Computed values

| crystal | space group | system | measured | functional | remark | result |
|---|---|---|---|---|---|---|
| tetragonal CdNdAsO | P4/nmm | - | - | r2SCAN | - | density 7.16 g/cm³; energy above competing phases -36 meV/atom |
| orthorhombic Th₂AcP₃ | Immm | - | - | r2SCAN | - | surface energy of the lowest termination of the easiest face 0.79 J/m²; work function of the lowest termination of the easiest face 2.74 eV |
| orthorhombic BeTi₂N | Cmcm | (001)-oriented surface | - | PBEsol | - | work function 3.82 eV |
| cubic In₄AsP₃ | P-43m | - | - | HSE06 | - | calculated least direct gap 1.15 eV; calculated band gap with spin-orbit coupling 1.09 eV |
| BiCuI4 | P4122 | (102) surface | - | r2SCAN | - | surface energy 0.10 J/m² |
| tetragonal Sn₄Sc₄Ba₅K | P4/mmm | - | - | r²SCAN+rVV10 | - | shear modulus 12 GPa; Young's modulus 30 GPa |
| Ca2BiRu2O7 | Cmc21 | - | - | r²SCAN+rVV10 | - | bulk modulus 170 GPa |
| tetragonal La₃Si₂ | P4/mbm | - | density 5.633 g/cm³ (X-ray) | r2SCAN | - | density 5.55 g/cm³; energy above competing phases 12 meV/atom; cohesive energy 4.93 eV/atom; states at Fermi level 0.80 per eV per atom |
| Os2GeSi | P21 | - | - | TASK | - | calculated excess of the least direct gap over the band gap in TASK 0.11 eV |
| cubic Ni₁₃Ba | Fm-3c | - | - | the learned potential PET-OMATPES, at its own relaxed structure and not DFT's | - | volume in a learned potential, at its own relaxed structure 12.74 Å³ per atom; formation energy in a learned potential, at its own relaxed structures 0.029 eV per atom; energy above rivals in a learned potential, at its own relaxed structures 40 meV per atom |
| trigonal GaFe₂ | P-3m1 | (01-11)-oriented surface | - | RPBE | on (01−11), nearest to Fe | barrier to splitting gaseous H2 in RPBE 0.12 eV |
| rhombohedral Bi₂Hf₂N | R-3m | (0001)-oriented surface | - | vdW-DF-cx | - | surface energy 0.21 J/m² |